formula, space group, case, functional, remark, result
intermediate of the gas-phase ligand exchange Ru(C2H5)Cp(CO)2 + AlH3 → RuH(C2H5)(CO)2 + AlH2Cp, -, "singlet, both breaking and forming bonds present", PBE0-D3(BJ)//ωB97X-D3(BJ), not checked against measurements, ΔH(298 K) relative to separated reactants -78.8 kJ mol⁻¹
non-crystalline In–Ga–Zn oxide with [In]:[Ga]:[Zn] = 4:1:1, -, "In atom (with a share of the trapped electrons; neighbours O at 2.12, 2.16, 2.22 and 2.35 Å; nearest metal In at 2.86 Å; 1.89 Å from the defect) at an O vacancy (charge 0; the missing O was bonded to 3 In; nearest metals In at 1.5 Å, In at 1.9 Å, In at 2.9 Å, In at 3.5 Å and In at 3.7 Å)", r2SCAN, "such values missed their lab check, which had only other elements; a learned potential made the glass; the structure isn't a minimum in HSE06", ¹¹⁵In nuclear quadrupole coupling constant (C_Q) 292 MHz; asymmetry ηQ of the quadrupole coupling tensor 0.42
Ta in place of one Ru atom 0.8 Å below the stepped Ru(10-15) surface, -, -, r2SCAN+rVV10 on rescaled rev-vdW-DF2 geometries, the same calculation in rev-vdW-DF2 missed its lab check on pure metals, "ΔE_sub (Ta from Ta(s), Ru to Ru(s)) -1.21 eV; segregation energy ΔE_seg referenced to a like site 3.9 Å beneath the surface (negative values favour this site) -0.28 eV"
tetragonal PdBi₂, -, r²SCAN geometry, LAK + Boltzmann transport with a constant mean free path, "not checked against measurements; without dispersion, so weakly bound layers or chains may lie too far apart; the lattice has imaginary phonons at 295 K in one or more functionals", "transverse orbital magnetoresistance Δρ/ρ at Bλ = 100 T nm (averaged over three axes) 1.2 %; transverse orbital magnetoresistance Δρ/ρ at Bλ = 1000 T nm (averaged over three axes) 41 %; relative resistivity change from orbital motion in a longitudinal magnetic field, averaged over three axes at Bℓ = 100 T nm 0.63 %; relative resistivity change from orbital motion in a longitudinal magnetic field, averaged over three axes at Bℓ = 1000 T nm 19 %"
gas-phase dissociation Ir(allyl)(CO)2⁻ → Ir(CO)2⁻ + allyl, -, -, ωB97M-V//ωB97X-D3(BJ), not checked against measurements; far from the other functionals, dissociation energy (T = 0 K) 2.28 eV
TiN(001)–amorphous Al₂O₃–TiN(001) junction with O added at an areal density of 5.2 nm⁻², -, O atom (bonded to 3 Al at 1.91 to 2.00 Å and 1 Ti at 2.04 Å; 2.0 Å into the amorphous Al2O3 from the electrode's outer plane) in a stack, PBEsol ΔSCF on r2SCAN geometries, "atoms' shifts narrowly missed their lab check; one small model of the interface; the stack has a lower, rebuilt form; the shift's zero is unsure by a few tenths of an eV", ΔBE(O 1s) vs. the mean in amorphous Al₂O₃ at 3–5.5 Å from the metal 0.03 eV; initial-state O 1s CLS relative to the average line 3 to 5.5 Å into the amorphous Al₂O₃ from the metal 0.77 eV; ΔBE(O 1s) from final-state screening (vs. a-Al₂O₃ average at 3–5.5 Å from the metal) -0.74 eV
"the aqueous cleavage of the Si-Ge bond of SiH-Ge at a corner of a ten-atom cage cut from silicon and capped with H, as on a (111) face, with Si elsewhere (a cluster model of SiGe) by OH⁻", -, "3 further explicit waters, etchant at 1 mol/L, direct path with no adduct", PBE0-D3(BJ)/SMD//B3LYP-D4, this method missed its lab check, "free energy of the pre-reaction complex with respect to the isolated reactants at 25 °C 31.2 kJ mol⁻¹; ΔG‡(TS1) from separated reactants for Si–O formation, Si–Ge cleavage and H transfer at 25 °C 55.1 kJ mol⁻¹; Gibbs free energy of the intermediate (bond cleaved, new group on the central atom) relative to the separated reactants at 25 °C 14.7 kJ mol⁻¹; Gibbs free energy change from the isolated reactants to the second transition state (hydrogen transfer) at 25 °C 46.3 kJ mol⁻¹; Gibbs free energy of the product complex relative to the separated reactants at 25 °C -16.9 kJ mol⁻¹"
(111)[11̄0] STGB in rutile TiO₂, -, -, r2SCAN, "from thin grains and few k-points, so it can be tenths of an eV off; the two grains' band edges are offset, which narrows the gap; may depend on the cell's size", highest occupied level relative to the bulk VBM -0.13 eV; lowest empty level relative to the bulk CBM 0.07 eV
"Ge–Nb pair (neutral atoms, isolated)", -, "lowest electronic state found, relative to the separated-atom limit", scalar-relativistic MP2, not checked against measurements, V(r = 0.4 Å) 3891.3 eV; V(r = 0.45 Å) 2788.2 eV; V(r = 0.5 Å) 2064.4 eV; V(r = 0.6 Å) 1097.5 eV; V(r = 0.7 Å) 613.6 eV; V(r = 0.8 Å) 367.7 eV
Ti(NH) adsorbate on the N/Ti-terminated TiN(100) facet, -, -, rev-vdW-DF2, -, "Bader charge on the adsorbate (net) 0.02 e; ΔWF on adsorption, 1.07 nm² per adsorbate 0.01 eV; highest harmonic wavenumber of the adsorbate 3428 1/cm"
hexagonal GeO₂, -, "nitrogen substituting for oxygen (NO), ground-state configuration in each charge state", r2SCAN, not checked against measurements, "min eig(Pij), elastic dipole tensor, q = -1, EF − E_VBM = 0 (positive for expansion) -1.9 eV; intermediate principal value of the elastic dipole tensor (positive = expansive) for charge state -1, Fermi level at the VBM 0.6 eV; largest principal value of the elastic dipole tensor in charge state -1 with the Fermi level at the VBM (positive for lattice expansion) 2.0 eV"
rock-salt AlN co-doped with 16.7 at.% Be and 16.7 at.% Hf (cation basis), -, "unstressed, disorder represented by a single Al₃₂Be₈Hf₈N₄₈ quasirandom cell", r2SCAN+rVV10, -, volume per cation 17.83 Å3
alpha-Ga2O3, R-3c, "H on O's site, charge +1, no free-carrier scattering, 1e20 defects/cm³, averaged over directions", r2SCAN + T-matrix and Boltzmann transport, this method missed its lab check on dopants that give free carriers; the defect's scattering is probably a little low, lattice thermal conductivity at room temperature with a boundary scattering length of 20 nm 5.68 W/m·K; lattice thermal conductivity at room temperature with a boundary scattering length of 100 nm 8.70 W/m·K; lattice thermal conductivity at room temperature with a boundary scattering length of 1000 nm 12.8 W/m·K
MoOCl₄* → MoOCl₃* + Cl* on Mo(110) with 5.3 × 10¹⁴ Cl atoms/cm² present beforehand, -, periodic surface cell of 1.12 square nanometres, harmonic transition-state theory on r2SCAN+rVV10//rev-vdW-DF2, "the same calculation in rev-vdW-DF2 missed its lab check on clean surfaces' barriers; the layer rearranges into a higher form than its reference, and a lower one may exist", "log10 of the reactive uptake coefficient at 300 °C, excluding site blocking by the layer 0.0"
diamond cubic Si, -, "oxygen-lithium pair (Oᵢ–Liᵢ), charge +1, Cs symmetry, local vibrational mode: the 3rd highest of 4, mainly a stretch of O-Li", RPBE at r2SCAN's lattice, -, "ω_harm (64-site cell, 1 k-point) 555 1/cm"
Al2O3 on In-terminated InP(001), -, In atom (bonded to 2 O at 2.07 to 2.10 Å and 2 P at 2.52 to 2.54 Å; 0.7 Å into the InP from the interface) in a stack, PBEsol ΔSCF on HSE06 geometries, atoms' shifts narrowly missed their lab check; one small model of the interface, indium 3d binding energy minus its average over the interior of the InP 0.04 eV; initial-state In 3d CLS (vs. InP interior average) -0.33 eV; final-state contribution to the In 3d core-level shift relative to the mean line inside the InP 0.37 eV
a-WO₃ with 4.1 OH/nm² (W native oxide model), -, "reaction O-H* + MoF6 → O-MoF5* + HF, 10 Pa gas pressure, 1.46 nm² cell", transition-state theory on rev-vdW-DF2//r2SCAN+rVV10, this method missed its lab check on sticking probabilities; an upper limit; one patch of a glass that a learned potential made; with estimated vibrations, "log10(net TOF / s⁻¹) at 150 °C, without competing reactions -7.2; log10(net TOF / s⁻¹) at 250 °C, without competing reactions -5.9; log10(net TOF / s⁻¹) at 350 °C, without competing reactions -5.0; log10(net TOF / s⁻¹) at 450 °C, without competing reactions -4.4"
"V–Ag pair (neutral atoms, isolated)", -, "positive sign corresponds to δ+ on Ag, lowest electronic state obtained", scalar-relativistic r2SCAN, -, μ(R = 0.6 Å) -3.35 D; μ(R = 0.7 Å) -2.71 D; μ(R = 0.8 Å) -2.64 D; μ(R = 0.9 Å) -2.91 D; μ(R = 1 Å) -3.22 D; μ(R = 1.1 Å) -3.40 D
beta-Si₃N₄, -, "silicon-aluminum pair (SiN–AlSi), charge q = +2, host site N (CN 3, d(N–Si) = 1.73 Å)", r2SCAN, such values missed their lab check, "N 1s BE shift vs. defect-free bulk in the initial-state approximation (single atom 4.2 Å from the defect centre, higher-valued of 2 environments at this distance) 1.18 eV"
Al(CH₃CH(CH₂)CH₃)2Cl* → Al(CH₃CH(CH₂)CH₃)Cl* + CH₃CH(CH₂)CH₃* on the Al/Ir-terminated IrAl(110) surface, -, -, RPBE//rev-vdW-DF2, an adsorbate has partly split, "intrinsic activation energy of the surface step, from the adsorbed reactant 0.44 eV"
HfNi₃, No. 166, r²SCAN geometry, r2SCAN + Boltzmann transport with a constant relaxation time, this method missed its lab check on Hall coefficients for a constant mean free path; the mean Hall coefficient's sign depends on the scattering that is assumed; so anisotropic that a polycrystal's value can lie far from the mean, "normal Hall coefficient at 295 K (low field along a, negative for n-type conduction) 6.39 ×10⁻¹⁰ m³/C; normal Hall coefficient at 295 K in a weak magnetic field parallel to c (negative for n-type conduction) 38.7 ×10⁻¹⁰ m³/C; ordinary Hall coefficient R0 in the weak-field limit at 295 K, averaged over directions (negative for electron-like carriers) 17.2 ×10⁻¹⁰ m³/C"
chlorine-on-oxygen substitutional defect in In₂O₃ (amorphous), -, "O site, first-shell In at 2.05, 2.11, 2.20 and 2.23 Å in the undefected cell", HISS, "a learned potential made the glass; not checked against measurements; one site in one model; the ion has left its site, so it's more like an interstitial near a neutral vacancy", (+/-) CTL below the CBM -0.74 eV
(101) surface of α-cristobalite SiO₂ with 4.9 Q³ silanols/nm², -, "band of the O-H stretch of weakly hydrogen-bonded OH bonded to Si (the lower in wavenumber of 2 such; one mode per cell) at the reacting site after the step O-H* + MoOCl4 → O-MoOCl3* + HCl, slab model with a cell area of 1.6 nm²", r2SCAN+rVV10, such values missed their lab check in r2SCAN+rVV10; the product may have lower forms, ν̃_harm 3672 1/cm; harmonic frequency of the deuterated isotopologue (D replacing H) 2674 1/cm
amorphous InGaZnO4, -, "O atom (bonded to 1 In, 1 Ga and 1 Zn; 2.29 Å from the defect) at interstitial H (charge -1; as a hydroxyl; nearest metals Ga at 2.5 Å, Ga at 2.7 Å, In at 2.7 Å, Zn at 2.7 Å and Ga at 2.8 Å)", LAK on r2SCAN geometries, "such values missed their lab check; a learned potential made the glass; it may ionize in a larger cell; metals trap two of the electrons, and in HSE06 such forms are almost never as stable as charge +1; includes a lasting rearrangement of the glass", ¹⁷O C_Q 4.46 MHz
ferroelectric orthorhombic HfO₂, -, "missing oxygen atom (VO), ground-state configuration in each charge state", DD-r2SCAN, the supercell may bias an open shell's anisotropy; not checked against measurements, "strain derivative of the defect formation energy, dE_f/dε, for biaxial tension in the (001) plane, q = +1, EF at the VBM 43 meV/%; formation energy change per unit tensile strain under [100] uniaxial stress, q = +1, EF at the valence band maximum -2 meV/%"
Ta, No. 229, "stretched along [111] with all other stress components relaxed to a constant 2 GPa hydrostatic tension, stress and strain in excess of their hydrostatic values", r2SCAN, the structure may change to another form before the highest stress, volume strain εV in tension at ε = 9.4% 2.7 %; volume strain εV in tension at ε = 10% 2.7 %; volume strain εV in tension at ε = 12.5% 3.4 %; volume strain εV in tension at ε = 15% 4.4 %; volume strain εV in tension at ε = 17.5% 5.5 %
non-crystalline In–Ga–Zn oxide with [In]:[Ga]:[Zn] = 5:1:3, -, "O atom (bonded to 3 In and 1 Zn; 3.40 Å from the defect) at an O vacancy (charge +2; the missing O was bonded to 3 In; nearest metals In at 2.3 Å, In at 2.6 Å, In at 2.6 Å, Zn at 2.9 Å and In at 2.9 Å)", HSE06 on r2SCAN geometries, such values missed their lab check; a learned potential made the glass, ¹⁷O C_Q -2.50 MHz
"loss of one F atom from adsorbed SiF₄ to the W(110) surface, leaving SiF₃* and F*", -, -, r2SCAN+rVV10//rev-vdW-DF2, the same calculation in rev-vdW-DF2 missed its lab check; DFT didn't follow the whole path, "intrinsic activation energy of the surface step, from the adsorbed reactant 0.09 eV; ETS − E(gas-phase reactant) -0.23 eV"
antipolar orthorhombic (Pbca) Hf₀.₅Zr₀.₅O₂ doped with 25 cat.% Ge, -, "unstressed, disorder represented by a single Hf₁₂Zr₁₂Ge₈O₆₄ quasirandom cell", r2SCAN+rVV10, not checked against measurements; the monoclinic phase is strongly distorted, E − E_mono 128.4 meV per formula unit
"loss of one H atom from adsorbed CH₂NH to the surface, forming CH₂N* and H*, on Si-terminated NbSi₂(101̄2)", -, -, RPBE//rev-vdW-DF2, the surface itself rearranges, "intrinsic activation energy of the surface step, from the adsorbed reactant 0.99 eV; ETS − E(gas-phase reactant) -0.14 eV"
"amorphous SiOC (9 at.% C, no H, modeled as Si₄₂C₁₀O₆₄)", -, "reaction Si-C + NH3 → Si-NH2 + H-C of one molecule with one Si-C bond, attack at Si with 2 O and 2 C nearest neighbors, breaking a typical 1.89 Å bond to C, which has 4 Si neighbors and bond angles of 84°, 103° and 112° with that bond", r2SCAN+rVV10, "barely checked against measurements; the glass is a bond-switching model; other bonds change too; probably about 0.2 eV too low, to judge by coupled cluster on molecules; includes the molecule's move from another atom, where it may react more easily", barrier to reaction from the molecule's energetically most favourable state beside the bond 3.04 eV
monoclinic As₂Te₃, -, "chlorine substituting for tellurium (ClTe), Wyckoff position 4i, 3-fold coordinated by As, average bond length 2.80 Å", HSE06, this charge state isn't settled, "nearest-neighbour Cl–As distance, charge state +1 2.54 angstrom; Cl dopant offset from the lattice site at q = +1 0.26 angstrom"